Simulation summary

transition-state theory on rev-vdW-DF2//r2SCAN+rVV10 predicts that the reaction [C4H10O3Si]H* + Ru(EtCp)2 → [C4H10O3Si]Ru(EtCp)* + EtCpH (Ru(EtCp)2 = bis(ethylcyclopentadienyl)ruthenium) at a full inhibitor layer of butyltrihydroxysilane (bound by Si(nBu)(OH)3 → SiC4H11O3* + ½ H2; 5.6 per nm²) on clean (100)-oriented TiN surface (1.78 nm² cell, gas at 10 Pa) (remark: not checked against measurements; from a constrained structure, not a true saddle; its electronic state is in doubt; the final products' energy is unknown; with estimated vibrations) has a log10 of the net rate per site in s⁻¹, ignoring competing reactions (150 °C) of -101.0, a log10 of the net rate per site in s⁻¹, ignoring competing reactions (250 °C) of -81.9 and a log10 of the net rate per site in s⁻¹, ignoring competing reactions (350 °C) of -68.9.